crystal  symmetry  system  theory  remark  result
NbAg2  P6/mmm  +1.12% shear strain between [0001] and [1-100]  PBEsol+DMFT  -  largest paramagnetic-state d-shell local moment at long times 0.144 μB; largest unscreened (instantaneous) d-shell local moment 1.802 μB; effective mass enhancement 1.154
ReCo2Ge  Fm-3m  -  PBEsol+DMFT  -  largest paramagnetic-state d-shell local moment at long times 0.469 μB; largest unscreened (instantaneous) d-shell local moment 1.462 μB; effective mass enhancement 1.473
Hf3 O8 Ti1  Cmmm  -  PBEsol+DMFT  -  largest paramagnetic-state d-shell local moment at long times 0.000 μB; largest unscreened (instantaneous) d-shell local moment 1.137 μB
FeMg6Ge2  P-62m  -  PBEsol+DMFT  -  largest paramagnetic-state d-shell local moment at long times 1.378 μB; largest unscreened (instantaneous) d-shell local moment 1.946 μB; effective mass enhancement 3.167
CrPb  P21  -  PBEsol+DMFT  -  largest paramagnetic-state d-shell local moment at long times 4.449 μB; largest unscreened (instantaneous) d-shell local moment 4.519 μB
Co5Cu3  R-3m  +0.75% biaxial strain in the (0001) plane  PBEsol+DMFT  -  largest paramagnetic-state d-shell local moment at long times 1.077 μB; largest unscreened (instantaneous) d-shell local moment 1.662 μB; effective mass enhancement 2.654
As3 Mg2 Ni10 P1  C2  -  PBEsol+DMFT  -  largest paramagnetic-state d-shell local moment at long times 0.103 μB; largest unscreened (instantaneous) d-shell local moment 0.993 μB; effective mass enhancement 1.365
Br2 Cl1 Ti1  Amm2  lattice parameters set to ZrBr2Cl values  PBEsol+DMFT  -  largest paramagnetic-state d-shell local moment at long times 0.794 μB; largest unscreened (instantaneous) d-shell local moment 1.486 μB
B2 ruthenium aluminide  Pm-3m  -  PBEsol+DMFT  -  largest paramagnetic-state d-shell local moment at long times 0.136 μB; largest unscreened (instantaneous) d-shell local moment 1.406 μB; effective mass enhancement 1.202
Co2 Ni3 Pd2  Imm2  -  PBEsol+DMFT  -  largest paramagnetic-state d-shell local moment at long times 1.609 μB; largest unscreened (instantaneous) d-shell local moment 1.876 μB; effective mass enhancement 3.950
Cr1 Fe1 Pt2  Pmm2  -  PBEsol+DMFT  not the ground state  largest paramagnetic-state d-shell local moment at long times 2.076 μB; largest unscreened (instantaneous) d-shell local moment 2.533 μB
Co3 Ge3 Pd2  P3m1  -  PBEsol+DMFT  -  largest paramagnetic-state d-shell local moment at long times 0.685 μB; largest unscreened (instantaneous) d-shell local moment 1.550 μB; effective mass enhancement 1.998
Al5 Cu1 Mn2  Amm2  -  PBEsol+DMFT  -  largest paramagnetic-state d-shell local moment at long times 2.257 μB; largest unscreened (instantaneous) d-shell local moment 2.719 μB
Cr3 Ge2 V3  R32  -  PBEsol+DMFT  -  largest paramagnetic-state d-shell local moment at long times 0.171 μB; largest unscreened (instantaneous) d-shell local moment 1.972 μB; effective mass enhancement 1.265
Cr1 Mn1 O8 Sb2  Cmmm  -  PBEsol+DMFT  -  largest paramagnetic-state d-shell local moment at long times 3.880 μB; largest unscreened (instantaneous) d-shell local moment 3.953 μB
Nb2 Sb4 Si4 Ta1 V1  I4mm  -  PBEsol+DMFT  -  largest paramagnetic-state d-shell local moment at long times 0.150 μB; largest unscreened (instantaneous) d-shell local moment 1.851 μB; effective mass enhancement 1.124